First-principles data

* Pr4CoSn8 in Pmm2: DFT (r2SCAN) density 7.39 g/cm^3, signed distance to the hull of all other phases (positive above) 1 meV atom⁻¹, total DOS at the Fermi energy 0.41 per eV per atom
* CsHg8 in I4/mmm: the RPA on formation and cohesion (on r2SCAN's orbitals) formation energy in the random phase approximation -0.15 eV/atom
* Y$_4$ZnSe$_3$ in #139: DFT (r2SCAN) average volume per atom 24 Å³ per atom
* V$_8$MoTc$_2$(11$\bar{1}$) surface in #12: DFT (r2SCAN) surface energy γ 3.3 J/m2
* LaMg$_2$Ni$_9$ in #166: DFT (r2SCAN) density 7.39 g/cm^3, signed distance to the hull of all other phases (positive above) 8 meV atom⁻¹, atomisation energy per atom 4.30 eV/atom, total DOS at the Fermi energy 0.67 per eV per atom [observed: density 7.11 g/cm³]
* Tl2SnF6 in P-3m1: derived from the RPA on formation and cohesion (on r2SCAN's orbitals) RPA formation energy per F atom -3.59 eV
* gadolinium pyrogermanate (Gd$_2$Ge$_2$O$_7$) in #1: DFT (r2SCAN) (remark: the magnetic order is undecided) net magnetization 0.0 μB per atom
* CaGa$_2$ in #194, no spin: DFT (r2SCAN) average volume per atom 21 Å³ per atom